* Heusler Ru2TiSn (Fm-3m), (100) surface, ending in 2 Ru over TiSn and, on the other side, ending in TiSn over 2 Ru: r2SCAN meta-GGA mean E_surf 2.77 J/m^2, average of the principal surface stresses (mean of both faces, tension positive) 3.3 N/m
* monoclinic Ca2Fe7O11 (C2/m, No. 12), (001)-oriented surface, O termination above Fe and, on the other side, CaO termination above O and Fe: r2SCAN meta-GGA mean E_surf 1.40 J/m^2, average of the principal surface stresses (mean of both faces, tension positive) -0.7 N/m
* orthorhombic BaGa2O3S (Imm2, No. 44), (110)-oriented surface, S termination above GaO and, on the other side, O termination above O and BaGa2: r2SCAN meta-GGA mean E_surf 0.95 J/m^2, energy of occupied surface states above the valence band maximum 1.05 eV, average of the principal surface stresses (mean of both faces, tension positive) 1.5 N/m
* hexagonal UNiAl (P-62m, No. 189), (11-21)-oriented surface, Al termination above Ni and, on the other side, 2 Ni termination above 2 U: r2SCAN meta-GGA mean E_surf 1.51 J/m^2, average of the principal surface stresses (mean of both faces, tension positive) 1.5 N/m
* tetragonal CeCo2Ge2 (I4/mmm, No. 139), (101)-oriented surface, Ce termination above Co and, on the other side, Co termination above Ge: r2SCAN meta-GGA mean E_surf 1.72 J/m^2, average of the principal surface stresses (mean of both faces, tension positive) 0.1 N/m
* tetragonal ordered ZnSe0.2S0.8 (I-4m2, No. 119), (001)-oriented surface, half a plane of Zn termination above S, Zn, S, Zn, S, Zn and S and, on the other side, half a plane of Zn termination above Se: r2SCAN meta-GGA mean E_surf 0.71 J/m^2, average of the principal surface stresses (mean of both faces, tension positive) -0.3 N/m
* cubic TaRhSn (F-43m, No. 216), (331)-oriented surface, half a plane of Ta termination above Sn and, on the other side, half a plane of Ta termination above Rh: r2SCAN meta-GGA mean E_surf 2.32 J/m^2, average of the principal surface stresses (mean of both faces, tension positive) 0.7 N/m
* rhombohedral SiB6 (R-3m, No. 166), (0001)-oriented surface, Si termination above 3 B and, on the other side, 3 B termination above 3 B: r2SCAN meta-GGA mean E_surf 2.13 J/m^2, average of the principal surface stresses (mean of both faces, tension positive) -1.7 N/m